{"compound": "β-HgS", "space_group": "F-43m", "method": "r2SCAN", "highest Γ-point phonon frequency of the simulation cell [cm⁻¹]": 269.2}
{"compound": "Mn1 O1", "space_group": "#36", "expt.": "Mn1 O1 (Fm-3m): ordered moment 4.79 μB (for Mn)", "method": "PBEsol", "highest Γ-point phonon frequency of the simulation cell [cm⁻¹]": 495.6, "highest spin magnetic moment among all atomic sites [Bohr magnetons]": 3.713}
{"compound": "O4 Pb3 Sr1", "space_group": "#65", "method": "HSE06", "highest Γ-point phonon frequency of the simulation cell [cm⁻¹]": 408.0}
{"compound": "MoO3", "space_group": "P-421m", "method": "PBEsol", "highest Γ-point phonon frequency of the simulation cell [cm⁻¹]": 999.3}
{"compound": "As3 B4 P1", "space_group": "#8", "method": "GFN1-xTB (tight binding)", "highest Γ-point phonon frequency of the simulation cell [cm⁻¹]": 728.9, "excess enthalpy over a mechanical mixture of P63mc BAs and P63mc BP [meV per atom]": 4.257}
{"compound": "Ag1 Ga1 Te2", "space_group": "#1", "method": "PET-MAD-S 1.6 (machine-learned potential)", "highest Γ-point phonon frequency of the simulation cell [cm⁻¹]": 239.4}
{"compound": "As2 Ca2 Hg1 Zn1", "space_group": "#8", "method": "PET-MAD-S 1.6+D3(BJ) (machine-learned potential)", "highest Γ-point phonon frequency of the simulation cell [cm⁻¹]": 219.2, "excess enthalpy over a mechanical mixture of C2/m CaZnAs and C2/m CaHgAs [meV per atom]": -29.48}
{"compound": "B4 Lu1 Sc1", "space_group": "#47", "method": "r2SCAN", "remark": "doubtful", "highest Γ-point phonon frequency of the simulation cell [cm⁻¹]": 773.2}